Simulation summary

Compound  Space group  System  Theory  Remark  Result
Ti2Se  C2/m  (110) slab, d_slab = 9.8 Å  PBEsol  -  DOS within ~0.2 eV of E_F 1.022 states/eV per atom
Ca5Ag4Zn  -  (101) film, roughly 7 Å in thickness, a {510} face of the cubic parent, outermost silver substituted with copper  HISS+SOC  -  DOS within ~0.2 eV of E_F 0.442 states/eV per atom
RuIr3  P4/mmm  (110) slab, d_slab = 5.7 Å  HISS  doubtful  DOS within ~0.2 eV of E_F 0.796 states/eV per atom
YCo2Si2  I4/mmm  -  HSE06  -  DOS within ~0.2 eV of E_F 0.227 states/eV per atom
NiPS  P2_1/c  (001) slab, d_slab = 10.9 Å  r2SCAN+rVV10  -  DOS within ~0.2 eV of E_F 0.473 states/eV per atom
SrMgAl4  P6/mmm  (10-10) slab, d_slab = 4.0 Å  HLE17  doubtful  DOS within ~0.2 eV of E_F 0.417 states/eV per atom
RuRh2  P-3m1  (11-20) surface, 6.7 Å film  BLYP  -  DOS within ~0.2 eV of E_F 1.576 states/eV per atom
Co5Pd3  R3m  (11-20) slab, d_slab = 5.2 Å  PBEsol  -  DOS within ~0.2 eV of E_F 1.067 states/eV per atom; DOS spin polarization near E_F -71.21 %; maximum site-projected spin moment 2.097 μB
Zn2In3  -  (100) film, film thickness ~11 Å  r2SCAN  -  DOS within ~0.2 eV of E_F 0.412 states/eV per atom
LaYCu2Si2  -  (11-20) film, ~8 Å thick, indexed on the ordered crystal's axes  optB88-vdW  -  DOS within ~0.2 eV of E_F 0.387 states/eV per atom
Ti2CoNi2Si4  P3m1  (11-20) surface, 7.7 Å film  BEEF-vdW  -  DOS within ~0.2 eV of E_F 0.625 states/eV per atom
Sr4IrPd  C2/c  (001) slab, d_slab = 9.6 Å  MS-B86bl  -  DOS within ~0.2 eV of E_F 0.711 states/eV per atom
LaRhPdSbAs  P4/nmm  (100) slab, d_slab = 13.4 Å  TASK  -  DOS within ~0.2 eV of E_F 0.466 states/eV per atom
Pd4Te  P-421c  (110) surface, 11.4 Å film  HISS  -  DOS within ~0.2 eV of E_F 0.550 states/eV per atom
Ru3PtGeSi3  P4mm  (110) slab, d_slab = 8.5 Å  PBEsol  doubtful  DOS within ~0.2 eV of E_F 0.397 states/eV per atom
Pt2AuAg8  C2/m  (001) slab, d_slab = 18.3 Å  PBEsol  -  DOS within ~0.2 eV of E_F 0.325 states/eV per atom
Mn8N  Fm-3m  -  BEEF-vdW  doubtful  DOS within ~0.2 eV of E_F 0.808 states/eV per atom; DOS spin polarization near E_F -31.98 %; maximum site-projected spin moment 2.351 μB
Mg3AgCu2  P4/mmm  -  HSE06  -  DOS within ~0.2 eV of E_F 0.260 states/eV per atom
LaZrCu  Cmcm  (001) slab, d_slab = 9.9 Å  vdW-DF  -  DOS within ~0.2 eV of E_F 1.165 states/eV per atom
V4InC2Sb  P-6m2  -  r2SCAN  -  DOS within ~0.2 eV of E_F 0.687 states/eV per atom
Zr2ZnN  Cmcm  -  PBEsol  -  DOS within ~0.2 eV of E_F 0.494 states/eV per atom
LaCo2Zn5  Immm  (010) slab, d_slab = 10.8 Å  r2SCAN+rVV10  -  DOS within ~0.2 eV of E_F 0.540 states/eV per atom
BaNi2Si  Pmmn  (100) surface, 8.0 Å film  LDA  doubtful  DOS within ~0.2 eV of E_F 0.636 states/eV per atom
ScPdIn2  Cmcm  (001) slab, d_slab = 7.3 Å  HSE12s  -  DOS within ~0.2 eV of E_F 0.495 states/eV per atom
Ag7Cu2  P-1  (100) slab, d_slab = 9.6 Å  PBEsol  doubtful: a label or description may not fit the structure that was computed  DOS within ~0.2 eV of E_F 0.348 states/eV per atom
NiB  I4_1/amd  (110) slab, d_slab = 6.2 Å  LDA  -  DOS within ~0.2 eV of E_F 0.461 states/eV per atom
Ni2AgSi  -  (110) film, roughly 8 angstroms thick, using the ordered phase's crystallographic axes, outermost silver atoms replaced by zinc  HSE06  -  DOS within ~0.2 eV of E_F 0.365 states/eV per atom
ZrNi2Sn  P6_3/mmc  -  HISS  -  DOS within ~0.2 eV of E_F 0.494 states/eV per atom
TaCuGe  Pnma  (001) slab, d_slab = 3.7 Å  PBEsol  -  DOS within ~0.2 eV of E_F 0.694 states/eV per atom
Ti8Ta  I4/mmm  (110) slab, d_slab = 18.4 Å  HSEsol  -  DOS within ~0.2 eV of E_F 1.288 states/eV per atom
Ta6Nb5  C2/m  (100) slab, d_slab = 5.9 Å  HISS  -  DOS within ~0.2 eV of E_F 0.842 states/eV per atom
Ca2VIr3  P6_3/mmc  (10-10) slab, d_slab = 4.7 Å  vdW-DF-cx  -  DOS within ~0.2 eV of E_F 0.956 states/eV per atom